| compound | space group | case | method | remark | result |
|---|---|---|---|---|---|
| Ba2Pt4GeSb3 | P-4m2 | (110) plane strained biaxially by +2.4% | LDA | doubtful | D(E) averaged from about 0.2 eV below to about 0.2 eV above E_F 0.598 states/eV per atom |
| Mg2SnSiN4 | I-42m | uniaxial [001] strain of +0.5% | r²SCAN | - | volume 12.1 Å³ per atom |